Relaxed structures from a DFT study of an ordered monolayer of the thiol C6H6S (R-SH → RS* + ½ H2, R = phenyl) on bare W(110)

They can include metastable forms, forms that only their symmetry keeps from distorting, and reference structures, such as a clean host or a free molecule. Many lattices were held, and may come from another functional. Learned potentials proposed many of the starting structures, and made any amorphous part.

A slab (12 C, 10 H, 2 S and 28 W atoms), relaxed in rev-vdW-DF2 with the first 14 atoms held:
52
Lattice="-9.1259 2.5812 0 -0.9126 -5.1624 0 0 0 30" pbc="T T F"
W -2.738 -3.872 1
W -9.126 -1.291 1
W -6.388 -1.291 1
W -3.65 -1.291 1
W -0.913 -1.291 1
W -7.301 1.291 1
W -4.563 1.291 1
W -7.301 -2.581 3.235
W -4.563 -2.581 3.235
W -1.825 -2.581 3.235
W -8.213 0 3.235
W -5.476 0 3.235
W -2.738 0 3.235
W 0 0 3.235
W -5.473 -3.856 5.498
W -2.737 -3.868 5.485
W -9.125 -1.319 5.467
W -6.384 -1.295 5.485
W -3.651 -1.285 5.492
W -0.917 -1.294 5.5
W -7.307 1.283 5.475
W -8.202 -0.016 7.627
W -0.909 -5.106 7.724
W -4.509 -2.621 7.71
W -1.794 -2.536 7.676
W -5.462 -0.037 7.673
W -2.74 0.018 7.722
W -7.28 -2.586 7.786
S -5.86 -1.612 9.531
S -7.831 1.381 9.546
C -1.492 -0.881 9.56
H -1.505 -2.018 9.698
C -0.208 -0.269 9.949
C -2.675 -0.204 10.082
H -3.574 -0.808 10.181
C -1.057 -4.286 10.767
C -3.466 -4.174 10.831
H -9.197 -1.312 11.035
H -4.371 -3.682 11.196
C -2.225 -3.657 11.208
C -6.025 -1.619 11.349
H -7.354 -3.323 11.448
H -4.766 0.117 11.578
H -2.168 -2.754 11.822
C -6.827 -2.555 12.012
C -5.351 -0.643 12.088
C -6.958 -2.498 13.401
C -5.441 -0.628 13.479
H -7.61 -3.218 13.902
H -4.886 0.126 14.041
C -6.254 -1.549 14.143
H -6.344 -1.522 15.231
